First-principles data

| crystal | case | theory | remark | stiffness matrix element C44 [GPa] | stiffness matrix element C55 [GPa] | stiffness matrix element C66 [GPa] |
|---|---|---|---|---|---|---|
| aluminum- and gallium-doped Pca2_1 Hf0.5Zr0.5O2 with the two dopants on 6.25% and 6.25% of the cation sites respectively and 3.12% of the O sites vacant for charge compensation | stress-free, one quasi-random Hf14Zr14Al2Ga2O62 cell, single domain, axis 1 the long one and 3 along the polarization as counted from fluorite | r²SCAN+rVV10 | not checked against measurements; the polar phase is strongly distorted | 68 | 54 | 79 |
| Pca2₁ ZrO2 with 3.12% Be on cation sites, compensated by vacancies on 1.56% of O sites | (111) film at 0% biaxial strain, one quasi-random Zr31BeO63 cell, single domain, axis 1 the long one and 3 along the polarization as counted from fluorite | DFT-LDA | not checked against measurements | 76 | 62 | 116 |
| polar orthorhombic HfO2 (space group Pca2₁) | (101) film at +2% biaxial strain, single domain, axis 1 the long one and 3 along the polarization as counted from fluorite | r²SCAN+rVV10 | not checked against measurements | 90 | 81 | 124 |
| Pca2₁ Hf0.5Zr0.5O2 with 3.12% Ba on cation sites, compensated by vacancies on 1.56% of O sites | (111) film at +2% biaxial strain, one quasi-random Zr16Hf15BaO63 cell, single domain, axis 1 the long one and 3 along the polarization as counted from fluorite | r²SCAN | not checked against measurements | 80 | 58 | 96 |
| Pca2₁ Hf0.5Zr0.5O2 with 18.8% Ga on cation sites, compensated by vacancies on 4.69% of O sites | stress-free, one quasi-random Hf13Zr13Ga6O61 cell, single domain, axis 1 the long one and 3 along the polarization as counted from fluorite | r²SCAN | not checked against measurements | 73 | 49 | 87 |
| La/Ta co-substituted Pca2₁ ZrO2 (La on 3.12% of cation sites, Ta on 3.12% of cation sites) | stress-free, one quasi-random Zr30LaTaO64 cell, single domain, axis 1 the long one and 3 along the polarization as counted from fluorite | HSE | not checked against measurements | 87 | 77 | 116 |
| Pca2₁ Hf0.5Zr0.5O2 with 6.25% Sm on cation sites, compensated by vacancies on 1.56% of O sites | stress-free, one quasi-random Hf15Zr15Sm2O63 cell, single domain, axis 1 the long one and 3 along the polarization as counted from fluorite | r²SCAN | not checked against measurements | 85 | 76 | 111 |
| Pca2₁ ZrO2 with 3.12% Sr on cation sites, compensated by vacancies on 1.56% of O sites | (111) film at +1% biaxial strain, one quasi-random Zr31SrO63 cell, single domain, axis 1 the long one and 3 along the polarization as counted from fluorite | DFT-LDA | not checked against measurements | 80 | 78 | 109 |
| orthorhombic (oIII, Pca2_1) ZrO2 with 1.56% of its oxygen sites left vacant without charge compensation | (001) film at -2% biaxial strain, Zr32O63 cell, single domain, axis 1 the long one and 3 along the polarization as counted from fluorite | GGA-PBEsol | not checked against measurements | 84 | 95 | 139 |
| Y/Nb co-substituted Pca2₁ ZrO2 (Y on 6.25% of cation sites, Nb on 6.25% of cation sites) | (001) film at -2% biaxial strain, one quasi-random Zr28Y2Nb2O64 cell, single domain, axis 1 the long one and 3 along the polarization as counted from fluorite | r²SCAN | not checked against measurements | 86 | 93 | 138 |
| Pca2₁ ZrO2 with 3.12% Ba on cation sites, compensated by vacancies on 1.56% of O sites | (111) film at +1% biaxial strain, one quasi-random Zr31BaO63 cell, single domain, axis 1 the long one and 3 along the polarization as counted from fluorite | r²SCAN+rVV10 | not checked against measurements | 82 | 75 | 106 |
| polar orthorhombic (Pca21) HfO2 with La on 6.25% of the cation sites and Ta on 6.25% of the cation sites | (001) film at +2% biaxial strain, one quasi-random Hf28La2Ta2O64 cell, single domain, axis 1 the long one and 3 along the polarization as counted from fluorite | GGA-PBEsol | not checked against measurements | 80 | 60 | 96 |
| orthorhombic (oIII, Pca2_1) Hf0.25Zr0.75O2 with 1.56% of its oxygen sites left vacant without charge compensation | stress-free, one quasi-random Zr24Hf8O63 cell, single domain, axis 1 the long one and 3 along the polarization as counted from fluorite | r²SCAN | not checked against measurements | 88 | 86 | 125 |
| Pca2₁ Hf0.5Zr0.5O2 with 3.12% Zn on cation sites, compensated by vacancies on 1.56% of O sites | (111) film at -2% biaxial strain, one quasi-random Zr16Hf15ZnO63 cell, single domain, axis 1 the long one and 3 along the polarization as counted from fluorite | r²SCAN+rVV10 | not checked against measurements | 88 | 92 | 128 |
| polar orthorhombic Hf0.5Zr0.5O2 (space group Pca2₁) | (101) film at +1% biaxial strain, one quasi-random Hf16Zr16O64 cell, single domain, axis 1 the long one and 3 along the polarization as counted from fluorite | r²SCAN+rVV10 | not checked against measurements | 89 | 88 | 127 |
| HfO2:Si (Pca2₁, Si on 6.25% of cation sites) | (111) film at 0% biaxial strain, one quasi-random Hf30Si2O64 cell, single domain, axis 1 the long one and 3 along the polarization as counted from fluorite | r²SCAN+rVV10 | not checked against measurements | 90 | 51 | 107 |